suspended 6-cation-layer-thick TiO<sub>2</sub> membrane cut parallel to the (112) plane of anatase (I41/amd), at -2% biaxial strain, bare | r2SCAN on r2SCAN+rVV10 geometries (remark: not checked against measurements) | γ<sub>surf</sub> (mean of both faces, relative to the equally strained crystal): 1.06 J/m^2 | abs. face-to-face vacuum-level offset: 0.00 eV
fully oxygen-covered TiN(111), with the O adatoms extending the N sublattice and a third of them carrying H, C atom (bonded to 3 H and N; one of 2 alike) of intact adsorbed HNMe2, coverage 1.08 per nm² | RPBE ΔSCF on r2SCAN+rVV10 geometries (remark: not checked against measurements; an idealized termination; at best metastable, as a reacted form is lower; the hole is probably overscreened in this small cell) | core-level C 1s binding-energy shift (relative to C bonded to 3 H and N in gaseous HNMe2, after adding the adsorbate-free surface's work function): -0.73 eV
cubic gallium(III) phosphide [F-43m, cubic], substitutional As on the Ga sublattice at an anti-phase boundary on (110), after sliding sideways from the ideal structure, charge 0, relative to its site in the bulk | PBEsol on rescaled r2SCAN geometries (VASP) (remark: not checked against measurements; the reference site may not be converged) | E<sub>seg</sub> (0.9 Å from the fault midplane, coordinated by 3 P + 1 Ga): -0.487 eV | site energy at 2.9 Å from the fault center with 4 P neighbors: -0.243 eV
surface reaction PH<sub>3</sub>_ads → PH<sub>2</sub>_ads + H_ads on single-crystal Ir(111) | harmonic transition-state theory on optB88-vdW//rev-vdW-DF2 (remark: the same calculation in rev-vdW-DF2 missed its lab check on barriers; the saddle is mainly another motion than the bond's breaking) | log10 k<sub>fwd</sub> (s⁻¹) at 200 °C: 8.6 | log10 k<sub>fwd</sub> (s⁻¹) at 300 °C: 9.1 | log10 k<sub>fwd</sub> (s⁻¹) at 400 °C: 9.5 | log10 of the reverse rate coefficient in s⁻¹ per surface site at 300 °C, for unit coverages of the reacting species: 3.8 | log10 of the reactive sticking coefficient at 300 °C: 0.0
CdH⁻ → H⁻ + Cd (gas phase) | ωB97M-V//ωB97X-D3(BJ) (remark: not checked against measurements) | D(0 K): 1.04 eV
rhombohedral LN [R3c, rhombohedral], LiNbO3-type structure, in tension along [0001], other stresses relaxed | DFT (PBEsol) (remark: the same calculation in r2SCAN missed its lab check; in r2SCAN an instability sets in before the peak) | ideal tensile strength σ<sub>ideal</sub> at the first Cauchy stress maximum: 25.8 GPa
gallium(III) arsenide, gallium-site calcium, charge -1, no free-carrier scattering, 1e20 defects/cm³ | PBEsol (partly with r2SCAN force constants) + T-matrix and Boltzmann transport (remark: the same calculation in r2SCAN missed its lab check on dopants that give free carriers; the defect's scattering is probably a little low; from a small supercell, whose images affect the defect strongly) | lattice thermal conductivity at 300 K with defect scattering from force-constant changes only: 16.8 W m⁻¹ K⁻¹
a-InZnO (In:Zn = 1:3), O atom (bonded to 1 In and 3 Zn; 3.12 Å from the defect) at an O vacancy holding one H (charge +1; as H on metal; the missing O was bonded to 1 In and 3 Zn; nearest metals Zn at 1.9 Å, Zn at 1.9 Å, Zn at 2.5 Å, In at 2.7 Å and In at 3.3 Å) | LAK on r2SCAN geometries (remark: such values missed their lab check; a learned potential made the glass; the structure isn't a minimum in HSE06) | ¹⁷O quadrupolar coupling constant C_Q: 1.74 MHz
AlSb [F-43m], Be on Al's site, charge -1, no free-carrier scattering, 1e20 defects/cm³ | PBEsol (partly with r2SCAN force constants) + T-matrix and Boltzmann transport (remark: the same calculation in r2SCAN missed its lab check on dopants that give free carriers; the defect's scattering is probably a little low) | lattice thermal conductivity at 300 K with defect scattering from force-constant changes only: 36.2 W m⁻¹ K⁻¹
monoclinic hafnia [P2<sub>1</sub>/c, monoclinic], hydrogen at an interstitial site paired with nitrogen at an interstitial site, net spin 1 μB at charge +3 and 0 μB at charge +2, in a metastable form at charge +2 | HISS (remark: the pair isn't bound at some charges; this method missed its lab check) | E(+3/+2) - E<sub>VBM</sub>: 2.44 eV | E<sub>CBM</sub> - E(+3/+2): 4.13 eV
SiMe3(NMe2) adsorbed on fluorinated bixbyite In2O3(111), with 3.4 bridging F per nm², coverage 0.56 per nm², intact | rev-vdW-DF2//r2SCAN+rVV10 (remark: not checked against measurements) | adsorption energy, negative when adsorption is favourable: -1.08 eV
amorphous mixed oxide of indium, gallium and zinc in the atomic proportions 5:1:6, O atom (neighbours Ga at 1.91 Å (which has 4 O), Zn at 2.01 Å (4 O), In at 2.26 Å (5 O), In at 2.28 Å (5 O); 2.14 Å from the defect) at an O vacancy (charge +2; the missing O was bonded to 1 In, 1 Ga and 2 Zn; nearest metals Zn at 2.0 Å, Ga at 2.1 Å, In at 2.3 Å, Zn at 2.8 Å and Zn at 3.0 Å) | LAK with a full core hole on r2SCAN geometries (remark: such values missed their lab check; a learned potential made the glass) | O K-edge onset energy relative to that of the same atom in the defect-free cell: -0.22 eV | defect-induced shift of the same atom's O K-edge absorption centroid: -0.03 eV
bare Ru(0001), O atom (bonded to 3 Ru of the surface; one of 3 alike) of reacted O3 (split into 3 × O (on Ru)), coverage 0.99 per nm² | PBEsol ΔSCF on r2SCAN+rVV10 geometries (remark: not checked against measurements; other products may be lower) | O 1s XPS chemical shift referenced to O bonded to O in gas-phase O<sub>3</sub>, with the work function of the surface without adsorbate added: -6.11 eV
(0001)-oriented β-Si<sub>3</sub>N<sub>4</sub> with surface concentrations of 6.0 × 10¹⁴ NH<sub>2</sub>/cm² and 6.0 × 10¹⁴ NH/cm², Cl atom (in Cl4H5HfN3Ta; bonded to Ta; Cl-Ta 2.42 Å; one of 3 alike) of the adsorbed product of the step Hf-N-H* + TaCl5 → Hf-N-TaCl4* + HCl (earlier: HfCl4 binds at N-H and loses Cl as HCl, then NH3 replaces the grafted group's Cl with NH2, releasing HCl (three times)), coverage 0.67 per nm² | r2SCAN on r2SCAN+rVV10 geometries (remark: the product may have lower forms) | atoms-in-molecules (AIM) charge on Cl in the ground state: -0.65 e | Bader charge of Cl with the core hole (hole charge included): 0.04 e | core-hole-induced increase in the adsorbate's Bader electron count (overestimates CT): 0.13 | spread of the Cl 2p3/2 initial-state shifts across like atoms (highest minus lowest): 0.31 eV
Al/Co-terminated CoAl(110) with adsorbed CH<sub>3</sub>C(CH<sub>2</sub>)OH | optB88-vdW//rev-vdW-DF2 (remark: the same calculation in rev-vdW-DF2 missed its lab check) | surface binding energy of the adsorbate, E<sub>b</sub> (negative if bound): -1.44 eV | E<sub>form</sub> (ref. CH<sub>4</sub>(g), H<sub>2</sub>O(g), H<sub>2</sub>(g)): 1.87 eV
single Sr atom inserted into an amorphous SiN:H network with 20 at.% H, mean over cells' lowest sites | DD-PBE0 on r2SCAN geometries (remark: not checked against measurements; the glass is a bond-switching model; the guest binds to a flaw of the glass in some cells; a charge between them is left out, as it didn't stay on the guest) | E(+2/0) - E<sub>VBM</sub>: 2.95 eV
Si(111) with one F on each top Si atom, etch step (*Si)3Si• + NF3(g) → (*Si)3SiF + NF2(g) (the dangling bond taking F from NF3), 1.15 nm² cell | rev-vdW-DF2//r2SCAN+rVV10 (remark: r2SCAN+rVV10 missed its lab check on barriers; semilocal DFT tends to lower or remove radicals' barriers) | activation energy E<sub>a</sub>, referenced to the adsorbed state: 0.03 eV | transition-state energy vs. reactants at infinite separation: -0.12 eV | reverse activation barrier relative to the adsorbed products: 2.92 eV | effective activation energy E<sub>a</sub>,eff (largest uphill climb from any state to a later one, desorption included): 0.09 eV
W substituting for Hf at the 180° domain wall on (010) in ferroelectric orthorhombic (Pca2_1) Hf<sub>0.5</sub>Zr<sub>0.5</sub>O<sub>2</sub>, with the tetragonal pattern reversed and the polar layers in register, which is locally Pbca, cations ordered in planes that alternate along c, charge +2, defect at (0, 0, 0) of the non-polar parent's cell, one defect per 53 Å² of wall, wall moving with oxygen crossing the cation plane | r2SCAN+rVV10 (remark: not checked against measurements; uncorrected for its images' field, which can attract the wall) | barrier to the wall stepping through the defect in the more favorable direction: 0.894 eV | harder-direction activation barrier for a domain-wall step across the defect: 0.919 eV | overall energy barrier for the domain wall to pass the defect, easier direction: 1.035 eV | highest overall energy barrier for domain-wall motion past the defect in the harder direction: 1.035 eV
gaseous Rh(acac)(cod), name: (acetylacetonato)(1,5-cyclooctadiene)rhodium | ωB97M-V//ωB97X-D3(BJ) (remark: the ion is at best metastable) | Rh-centred 4d character of the orbital holding the additional electron in the structurally relaxed anion: 46 % | C-centred 2p character of the orbital holding the additional electron in the structurally relaxed anion: 40 % | contribution from outside the free atoms' occupied shells to the extra electron's orbital in the optimised anion: 5 % | RMS orbital radius of the additional electron in the relaxed negative ion: 2.0 Å
hexagonal ZrAuGa [P-6m2, hexagonal], r2SCAN structure | r2SCAN + Boltzmann transport with a constant relaxation time (remark: this method missed its lab check on Hall coefficients for a constant mean free path; the mean Hall coefficient's sign depends on the scattering that is assumed) | ordinary low-field Hall coefficient R<sub>H</sub> for B ∥ a at 295 K (negative for electrons): 18.8 ×10⁻¹⁰ m³/C | low-field ordinary Hall coefficient R<sub>H</sub> at 295 K for B ∥ c: 45.0 ×10⁻¹⁰ m³/C | ordinary R<sub>H</sub> at 295 K (low-field limit, directional average, negative if electron-like): 27.5 ×10⁻¹⁰ m³/C
the aqueous cleavage of the Ge-H bond of Ge(GeH3)2(OH)-H (a cluster model of germanium) by HF2⁻, 3 further explicit waters, etchant at 1 mol/L, associative path | LC-ωPBE-D3(BJ)/SMD//B3LYP-D4 (remark: this method missed its lab check; ωB97M-V's barriers for Ge and SiGe are far above those from measured etch rates) | ΔG‡ at 25 °C (maximum rise in G from the reactants or any prior minimum): 125.6 kJ/mol | base-10 logarithm of the per-bond Eyring rate in s⁻¹ at 25 °C and an etchant concentration of 1 mol L⁻¹: -9.2
Si<sub>3</sub>H<sub>8</sub> adsorbate on Si-terminated TaSi<sub>2</sub>(10-12) bearing 9.2 Cl atoms nm⁻², 1.53 nm² cell | r2SCAN+rVV10//rev-vdW-DF2 (remark: the same calculation in rev-vdW-DF2 missed its lab check on clean surfaces; the surface itself rearranges; it may split as it lands; may include a further rebuilding of the surface; the layer is metastable) | surface binding energy of the adsorbate, E<sub>b</sub> (negative if bound): -0.38 eV
a regular Al-Sn bond near the interface of amorphous Al2O3 on SnO(001), 0.7 Å into the SnO from interface 1, total charge 0, reaction: Al-Sn + H2 → Al-H + H-Sn | r2SCAN+rVV10 + harmonic transition-state theory (remark: one path at one site in one model; only H's modes are counted; no tunnelling; not checked against measurements) | reverse-rate isotope ratio, H over D, at T = 125 °C: 2.0 | reverse-rate isotope ratio, H over D, at T = 400 °C: 1.7
interstitial C at the asymmetric 35.4° grain boundary (1 -4 1)/(-11 -4 5) (Σ27) in bcc Mo, site ranked 43 of 67 from the most stable by a learned potential, 0.79 solute atoms per nm² | r2SCAN + Landauer transport (remark: this method missed its lab check on pure metals' clean boundaries) | segregation-induced change in GB specific resistance: 0.103 fΩ m² | AR: 1.05 fΩ m² | 1 − T̄ for electrons incident from the (1 -4 1) grain (T̄ = mean transmission probability): 56.4 % | 1 − T̄ for electrons incident from the (-11 -4 5) grain (T̄ = mean transmission probability): 55.8 % | ballistic Landauer conductance per unit area: 0.5355 ×10¹⁵ S/m²